Computed values

Task: estimate the transition-state theory on ωB97M-V//r2SCAN+rVV10 result for the reaction O-H* + Ru(tmm)(CO)3 → O-Ru(CO)3(tmm·H)* (Ru(tmm)(CO)3 = tricarbonyl(trimethylenemethane)ruthenium) at a full inhibitor layer of (dimethylamino)trimethylsilane (bound by SiMe3(NMe2) + H* → SiC3H9* + C2H7N; 2.5 per nm²) on hydroxylated SiO$_{2}$(101) in the α-cristobalite phase with 4.9 single (Q³) silanol sites per nm² (1.63 nm² supercell, gas pressure 10 Pa) (remark: not checked against measurements; from a constrained structure, not a true saddle; the product can fall back, so it assumes a further step that takes 1 s; with estimated vibrations).
Answer: log10 of the net rate per site in s⁻¹, ignoring competing reactions (150 °C) -23.0, log10 of the net rate per site in s⁻¹, ignoring competing reactions (250 °C) -21.2 and log10 of the net rate per site in s⁻¹, ignoring competing reactions (350 °C) -20.0

Task: estimate the transition-state theory on optB88-vdW//r2SCAN+rVV10 result for the reaction Mo(PhEt)2 → Mo(PhEt)* + PhEt (Mo(PhEt)2 = bis(ethylbenzene)molybdenum) on chlorinated monoclinic HfO2(-111), with 2.3 terminal Cl and 6.9 bridging Cl per nm² (1.31 nm² cell, gas at 10 Pa) (remark: r2SCAN+rVV10 missed its lab check on sticking probabilities; a lower path may exist; a spin crossing wasn't calculated; an electron probably moves on adsorption; includes the strain of a crowded layer; the saddle may be that of another motion).
Answer: log10 of the net rate per site in s⁻¹, ignoring competing reactions (150 °C) -6.3, log10 of the net rate per site in s⁻¹, ignoring competing reactions (250 °C) -5.2, log10 of the net rate per site in s⁻¹, ignoring competing reactions (350 °C) -4.5 and log10 of the net rate per site in s⁻¹, ignoring competing reactions (450 °C) -3.9